First-principles data

formula; space group; case; experimental value; functional; remark; result
ilmenite CdSnO3; -; -; -; DFT (PBE); -; volume 13.5 Å³ per atom
CeHf3O8; Pm-3m; -; -; DFT (PBEsol); doubtful: the cell and its end members may not have kept one structure; energy of mixing from CeO2 and HfO2 in the Fm-3m structure 45.65 meV/atom
IrCuAl3; P3m1; -; -; SevenNet-l3i5 (machine-learned potential); -; volume 15.4 Å³ per atom
SnSi2O6; C222; -; -; RPBE; -; volume 16.7 Å³ per atom
Ru3Ag; P4/mmm; -; -; DFT (PBEsol); -; "lattice constant a 2.687 Å; lattice constant c 7.849 Å; density 12.05 g/cm³; mean distance to the nearest neighbour 2.643 Å; shortest distance between two atoms 2.628 Å"
LaAsI6; R3; -; -; PBE+D3(BJ); -; bulk modulus 12 GPa
Co2CuAg; Pmm2; -; -; SCAN; -; net magnetic moment 0.88 μB per atom
MgAl; -; thin (11-20)-oriented layer, about 9 Å thick ({110} on the underlying cubic axes), with Pb for the outermost Mg; -; DFT (PBE); doubtful; density of states within about 0.2 eV of the Fermi level 0.415 states/eV per atom
wurtzite MgO; P63mc; (10-10) facet, 8.6 Å film; bulk MgO (phase not stated): band gap = 7.8 eV (bulk value, approximate); HSE06 hybrid DFT; -; computed band gap 4.33 eV
HfZrN; Cmmm; (100) facet, 15.0 Å film; -; AM05; -; computed band gap 0.00 eV
Ni3Sn; P63/mmc; -; -; DFT (PBEsol); doubtful; density of states within about 0.2 eV of the Fermi level 0.581 states/eV per atom
ordered Hf0.5Zr0.5C; Pmmn; (010) facet, 9.3 Å film; -; DFT (PBEsol); -; surface energy 1.92 J/m²